DFT results

MACE-MPA-0 (machine-learned potential) run on Ag2SnH6 [P-3m1, trigonal] (remark: doubtful: the cell is unstable against strain in DFT) finished: elastic constant C11 = -15.84 GPa, elastic constant C12 = 73.68 GPa, elastic constant C13 = 2.55 GPa, elastic constant C33 = 17.68 GPa, elastic constant C44 = -10.55 GPa
PBEsol run on LiFeF4 [I-4, tetragonal] finished: elastic constant C11 = 9.01 GPa, elastic constant C12 = -4.07 GPa, elastic constant C13 = 1.39 GPa, elastic constant C33 = 7.49 GPa, elastic constant C44 = 0.13 GPa, largest spin moment on one atom = 3.829 μB
LDA run on TlSnCl3 [R-3, rhombohedral] finished: elastic constant C11 = 27.18 GPa, elastic constant C12 = 22.86 GPa, elastic constant C13 = 10.88 GPa, elastic constant C33 = 18.48 GPa, elastic constant C44 = 2.07 GPa
PET-OMAD-S (machine-learned potential) run on Sn6O [P-31m, trigonal] finished: elastic constant C11 = 67.63 GPa, elastic constant C12 = 56.23 GPa, elastic constant C13 = 51.45 GPa, elastic constant C33 = 72.61 GPa, elastic constant C44 = 1.80 GPa
PBEsol run on Ca2ScRuO6 [Fm-3m] (remark: not the ground state; doubtful) finished: elastic constant C11 = 337.8 GPa, elastic constant C12 = 80.63 GPa, elastic constant C44 = -46.90 GPa
PET-MAD-S 1.6 (machine-learned potential) run on RbBrF2 [P63/mmc] finished: elastic constant C11 = 27.90 GPa, elastic constant C12 = 13.89 GPa, elastic constant C13 = 14.59 GPa, elastic constant C33 = 23.04 GPa, elastic constant C44 = -1.66 GPa
HSE06 run on Na2GaF5 [P4/mmm, tetragonal] (remark: doubtful: the cell is unstable against strain in DFT) finished: elastic constant C11 = 53.44 GPa, elastic constant C12 = 4.79 GPa, elastic constant C13 = 7.68 GPa, elastic constant C33 = 142.0 GPa, elastic constant C44 = -21.23 GPa
EAM (force field) run on ZrNiCuAl [F-43m] finished: elastic constant C11 = 101.0 GPa, elastic constant C12 = 105.2 GPa, elastic constant C44 = 50.26 GPa
PBEsol run on Mo2AlRh [I4/mmm, tetragonal] (remark: doubtful: the cell is unstable against strain in DFT) finished: elastic constant C11 = 271.6 GPa, elastic constant C12 = 315.1 GPa, elastic constant C13 = 149.2 GPa, elastic constant C33 = 376.6 GPa, elastic constant C44 = 120.2 GPa
PET-OMat-S (machine-learned potential) run on In3Au4Sn [Im-3m, cubic] finished: elastic constant C11 = 53.24 GPa, elastic constant C12 = 55.23 GPa, elastic constant C44 = -4.81 GPa
PET-OMat-S (machine-learned potential) run on TaAu2Al [P63/mmc, hexagonal] finished: elastic constant C11 = 166.9 GPa, elastic constant C12 = 171.8 GPa, elastic constant C13 = 127.0 GPa, elastic constant C33 = 213.7 GPa, elastic constant C44 = 36.69 GPa
PBEsol run on Bi2S2Te [I4/mmm] (remark: doubtful: the cell is unstable against strain in DFT) finished: elastic constant C11 = 66.73 GPa, elastic constant C12 = 67.43 GPa, elastic constant C13 = 32.71 GPa, elastic constant C33 = 74.48 GPa, elastic constant C44 = -189.3 GPa
PET-OMAD-S (machine-learned potential) run on CsSrAlI6 [P312] finished: elastic constant C11 = 15.64 GPa, elastic constant C12 = 11.55 GPa, elastic constant C13 = 5.11 GPa, elastic constant C33 = 17.49 GPa, elastic constant C44 = 3.11 GPa
PBEsol run on NaInBr4 [I-4] finished: elastic constant C11 = 3.78 GPa, elastic constant C12 = 5.01 GPa, elastic constant C13 = 3.20 GPa, elastic constant C33 = 3.52 GPa, elastic constant C44 = 2.23 GPa
HSE06 run on LaCuAu2 [I4/mmm, tetragonal] (remark: doubtful: the cell is unstable against strain in DFT) finished: elastic constant C11 = 15.69 GPa, elastic constant C12 = 141.1 GPa, elastic constant C13 = 73.05 GPa, elastic constant C33 = 84.25 GPa, elastic constant C44 = -63.45 GPa
MACE-MPA-0 (machine-learned potential) run on MgAuCuGa [F-43m, cubic] finished: elastic constant C11 = 84.00 GPa, elastic constant C12 = 86.61 GPa, elastic constant C44 = 28.58 GPa